At the r2SCAN level, Cd<sub>5</sub>Hg<sub>2</sub>S<sub>7</sub> (space group R3m, No. 160) shows a mass density of 5.490 g/cm^3, a mean nearest-neighbor separation of 2.551 Å, a cell parameter a of 4.174 Å, a unit-cell edge length c of 71.43 Å and an average nearest-neighbor distance at the 4-coordinate S site of 2.554 Å. According to r2SCAN, MgYRh2Ge2 (space group P-3m1) has a volume of 17.4 Å³/atom. At the optB88-vdW level, KHBr2 (space group I4/mcm) shows a θ<sub>D</sub> from elastic constants of 186.1 K. At the MEAM (force field) level, NiPt (space group Pmma, No. 51) (at 9 GPa) shows a volume of 12.6 Å³/atom. According to r2SCAN+D3(BJ), C<sub>5</sub>H<sub>6</sub>N<sub>2</sub>O<sub>4</sub> (space group P-1, No. 2) (at 6 GPa) (remark: doubtful) has an effective mass of electrons of 2.30 m_0. According to HSE06, Ge<sub>3</sub>Sc<sub>5</sub> (space group P6<sub>3</sub>/mcm, No. 193) (-1.5% biaxial strain in the (0001) plane) has an elastic strain energy of 7.408 meV atom⁻¹ and an average in-plane normal stress (+ tensile, − compressive) of -4.060 GPa. According to r2SCAN, Au<sub>6</sub>CuFe<sub>2</sub> (space group C2/m, No. 12) has a total magnetic moment per atom of 0.79 μ_B/atom. At the r2SCAN level, CaN<sub>2</sub>Zr (space group P4/nmm, No. 129) shows a strong optical absorption onset E<sub>onset</sub> at 10 μm⁻¹ of 3.260 eV, a reflectance (589 nm) of 22.52 %, a refractive index n (λ = 589 nm) of 2.797, a 589 nm extinction coefficient of 0.153, a refractive index n (λ = 193 nm) of 2.249 and a 193 nm extinction coefficient of 1.373. At the HSE06 level, Ag<sub>2</sub>Cr<sub>2</sub>Se<sub>6</sub>Ti (space group P-31m, No. 162) shows a total magnetic moment per atom of 0.55 μ_B/atom. At the r2SCAN level, CGe<sub>4</sub>Si (space group P3m1, No. 156) (-3% biaxial strain in the (0001) plane) shows a (0001) out-of-plane strain of 1.207 %. According to PBEsol, Pt2CuAl (space group Cmmm) has a bulk modulus of 219 GPa. At the PBEsol level, CdPb<sub>2</sub>Se<sub>4</sub>Zn (space group Pm, No. 6) (at 0.5 GPa) shows a volume of 29.9 Å³/atom. According to r2SCAN, La4As2SSe2 (space group C2/m) (+2% uniaxial strain along [010], other dimensions held) has a DOS near E<sub>F</sub> (about ±0.2 eV) of 0.303 states/eV per atom, an elastic strain energy of 3.204 meV atom⁻¹ and a uniaxial stress (tension positive) of 1.804 GPa. At the HSE06 level, Cu<sub>2</sub>Ge<sub>2</sub>SSe<sub>3</sub> (space group Cmmm, No. 65) (remark: doubtful: it includes the strain energy of another functional's geometry) shows an enthalpy of formation of -0.08 eV per atom. At the r2SCAN level, Zn2GeO4 (space group R-3) (-2% uniaxial strain along [0001]) shows an elastic strain energy of 2.836 meV atom⁻¹ and a uniaxial stress (tension positive) of -3.404 GPa. At the PBEsol level, F<sub>6</sub>K<sub>2</sub>LiRh (space group Fm-3m, No. 225) shows a volume of 12.9 Å³/atom. At the OFR2 level, CaCdAs (space group C2/m) shows a volume of 25.0 Å³/atom. At the r2SCAN level, Hf<sub>3</sub>N<sub>4</sub>Nb<sub>3</sub>O<sub>6</sub> (space group Amm2, No. 38) shows a mass density of 7.497 g/cm^3, a mean nearest-neighbor separation of 2.059 Å, a cell parameter a of 10.45 Å, a lattice constant b of 4.018 Å, a unit-cell edge length c of 10.20 Å and an average nearest-neighbor distance at the 6-coordinate Hf site of 2.116 Å. According to HSE06, BaCuLuS<sub>2</sub>Se (space group Cmcm, No. 63) has a calculated direct gap E<sub>g</sub>,dir of 2.164 eV. According to HSE12s, CTeV<sub>2</sub> (space group P6<sub>3</sub>/mmc, No. 194) has a DOS near E<sub>F</sub> (about ±0.2 eV) of 0.422 states/eV per atom. At the rVV10 level, C<sub>11</sub>H<sub>7</sub>N (space group P2<sub>1</sub>, No. 4) (+0.75% biaxial strain in the (001) plane) (remark: doubtful: the cell isn't fully relaxed) shows a directionally averaged hole effective mass (harmonic mean) of 2.884 m_0, an elastic strain energy of 0.114 meV atom⁻¹ and an average in-plane normal stress (+ tensile, − compressive) of 0.137 GPa. According to vdW-DF-C09, BaCu<sub>2</sub>O<sub>3</sub> (space group Cmmm, No. 65) (-1% biaxial strain in the (001) plane) has a calculated energy band gap of 0.00 eV. According to HSE06, Nb2MoAl (space group P42/mmc) (remark: doubtful: it includes the strain energy of another functional's geometry) has an enthalpy of formation of -0.19 eV per atom. According to rVV10, C<sub>4</sub>H<sub>4</sub>N<sub>6</sub>S<sub>5</sub> (space group P2<sub>1</sub>/c, No. 14) has a volume of 12.6 Å³/atom.